{"compound": "tetragonal NiPrSi", "space_group": "P4/nmm", "method": "PET-OMat-S (machine-learned potential)", "elastic stiffness constant C44 [GPa]": 31.33, "Poisson's ratio (Voigt–Reuss–Hill average)": 0.285, "polycrystalline longitudinal elastic wave velocity vl [km s⁻¹]": 4.134, "transverse sound velocity vt of the polycrystalline aggregate [km s⁻¹]": 2.267, "Debye temperature from elastic constants [K]": 279.9}
{"compound": "trigonal MgSr₂S₃", "space_group": "P3̄m1", "method": "PET-OMAD-S (machine-learned potential)", "elastic stiffness constant C44 [GPa]": 40.19, "Poisson's ratio (Voigt–Reuss–Hill average)": 0.268, "polycrystalline longitudinal elastic wave velocity vl [km s⁻¹]": 5.356, "transverse sound velocity vt of the polycrystalline aggregate [km s⁻¹]": 3.015, "Debye temperature from elastic constants [K]": 350.0}
{"compound": "Hf2FeIn", "space_group": "P4/mmm", "method": "PET-OMat-S (machine-learned potential)", "elastic stiffness constant C44 [GPa]": 27.56, "Poisson's ratio (Voigt–Reuss–Hill average)": 0.355, "polycrystalline longitudinal elastic wave velocity vl [km s⁻¹]": 3.625, "transverse sound velocity vt of the polycrystalline aggregate [km s⁻¹]": 1.720, "Debye temperature from elastic constants [K]": 216.6}
{"compound": "hexagonal Ni₇Hf", "space_group": "P6̄m2", "method": "MACE-MPA-0 (machine-learned potential)", "elastic stiffness constant C44 [GPa]": 55.58, "Poisson's ratio (Voigt–Reuss–Hill average)": 0.343, "polycrystalline longitudinal elastic wave velocity vl [km s⁻¹]": 5.088, "transverse sound velocity vt of the polycrystalline aggregate [km s⁻¹]": 2.490, "Debye temperature from elastic constants [K]": 364.4}